- Si(100)-(2×1), with one H on each dimer atom, band of the bend of SiH bonded to three Si (10 modes per cell) at the reacting site before the step Si-H* + Ir(acac)3 → Si-Ir(acac)2* + Hacac, 1.2 nm² cell: rev-vdW-DF2 (remark: not checked against measurements) I<sub>IR</sub> per cell (E ⊥ surface) 1.0 km/mol
- SiO<sub>2</sub> (amorphous, surface OH: 4.1 nm⁻²), band of the bend of OH bonded to Hf (mixed with the torsion of OH bonded to Si; one mode per cell) at the reacting site before the step O-H* + O-Hf(OH)3* → (O)2Hf(OH)2* + H2O (earlier: HfCl4 binds at O-H and loses Cl as HCl, then H2O replaces the grafted group's Cl with OH, releasing HCl (three times)), 1.5 nm² supercell: PBEsol (remark: not checked against measurements; one small patch, and a learned potential made the glass; less sure, as it couples to atoms that were held) I<sub>IR</sub> per cell (E ⊥ surface) 1.4 km/mol
- hydroxylated monoclinic HfO2(-111), with 2.3 terminal OH and 2.3 bridging OH per nm², band of the Ta-Cl stretch of Cl bonded to Hf and Ta (mixed with the Ta-Cl stretch of Cl bonded to Ta; one mode per cell) at the reacting site after the step O-H* + TaCl5 → O-TaCl4* + HCl, 1.3 nm² cell: r²SCAN+rVV10 (remark: not checked against measurements; the product may have lower forms; less sure, as it couples to atoms that were held) I<sub>IR</sub> per cell (E ⊥ surface) 3.1 km/mol
- (OH + H)/Ge(100)-(2×1) with one pair on every dimer and all pairs oriented alike along the row, band of the Ge-O stretch of O bonded to Ge and Mo (mixed with the Mo-O stretch of O bonded to Ge and Mo; one mode per cell) at the reacting site after the step O-H* + MoO2Cl2 → O-MoO2Cl* + HCl, 1.3 nm² supercell: PBEsol (remark: not checked against measurements; the product may have lower forms) I<sub>IR</sub> per cell (E ⊥ surface) 0.6 km/mol
- β-Si<sub>3</sub>N<sub>4</sub>(0001) covered with NH<sub>2</sub> (6.0 nm⁻²) and NH (6.0 nm⁻²), band of the wag of NH2 bonded to Hf and Si (mixed with the twist of NH2 bonded to Hf and Si; antisymmetric Si-N stretch of N bonded to Hf and two Si; the 2nd highest in wavenumber of 4 such; one mode per cell) at the reacting site after the step N-H* + HfI4 → N-HfI3* + HI, 1.5 nm² supercell: PBEsol (remark: not checked against measurements; the product may have lower forms; rough, from few k-points) in-plane IR intensity per cell (x + y) 260 km/mol
- 4H-SiC(0001) surface with each topmost Si atom terminated by one OH group, band of the Si-O stretch of OH bonded to Si (the higher in wavenumber of 2 such; one mode per cell) at the reacting site before the step O-H* + HfCl4 → O-HfCl3* + HCl, 1.0 nm² supercell: r²SCAN+rVV10 (remark: not checked against measurements; an idealized termination) I<sub>IR</sub> per cell (E ⊥ surface) 360 km/mol
- Cu<sub>2</sub>O(111), clean surface, band of the antisymmetric Cu-O stretch of O bonded to three Cu and Hf (one mode per cell) at the reacting site after the step HfCl4 → HfCl3* + Cl*, 1.2 nm² supercell: rev-vdW-DF2 (remark: not checked against measurements; another termination may be more stable; the product may have lower forms) I<sub>IR</sub> per cell (E ⊥ surface) 0.1 km/mol
- pristine Mo(110) slab, band of the antisymmetric C-H stretch of CH3 bonded to Ga and Mo (one mode per cell) at the reacting site after the step GaMe3 → GaMe2* + Me*, 1.1 nm² supercell: r²SCAN+rVV10 (remark: not checked against measurements; the product may have lower forms) I<sub>IR</sub> per cell (E ⊥ surface) 0.1 km/mol
- InGaZnO<sub>4</sub> (amorphous, surface OH: 6.9 nm⁻²), band of the O-H stretch of OH bonded to Ga (one mode per cell) at the reacting site after the step O-H* + O-AlCl2* → (O)2AlCl* + HCl (earlier: AlCl3 monomer binds at O-H and loses Cl as HCl), 1.2 nm² supercell: PBEsol (remark: not checked against measurements; one small patch, and a learned potential made the glass; other bonds also changed, which the equation doesn't show; the product may have lower forms) I<sub>IR</sub> per cell (E ⊥ surface) 12 km/mol
- pristine Ir(111) slab, band of the antisymmetric deformation of CH3 bonded to Ir (2 modes per cell) at the reacting site before the step Me* → CH2* + H* (earlier: Me is adsorbed alone), 1.0 nm² supercell: r²SCAN+rVV10 (remark: not checked against measurements) I<sub>IR</sub> per cell (E ⊥ surface) 0.0 km/mol
- clean Si0.5Ge0.5(001)-2×1, band of the rock of SiH2 bonded to C and Si (mixed with the motion of the slab's own bonds; Si-Si stretch of SiH2 bonded to C and Si; one mode per cell) at the reacting site after the step SiH3CH3(g) → SiH2CH3* + H* (at the two atoms of one dimer (bare Si and bare Si)), 2.5 nm² cell: PBEsol (remark: not checked against measurements; the product may have lower forms; rough, from few k-points) in-plane IR intensity per cell (x + y) 7.4 km/mol
- hydroxylated α-Al<sub>2</sub>O<sub>3</sub>(0001) surface with 15.3 bridging OH groups per nm², band of the bend of OH bonded to two Al (the 2nd highest in wavenumber of 4 such; 2 modes per cell) at the reacting site after the step O-H* + Si(nPr)Cl3 → O-Si(nPr)Cl2* + HCl, 1.4 nm² supercell: r²SCAN+rVV10 (remark: not checked against measurements; the product may have lower forms; less sure, as it couples to atoms that were held) I<sub>IR</sub> per cell (E ⊥ surface) 35 km/mol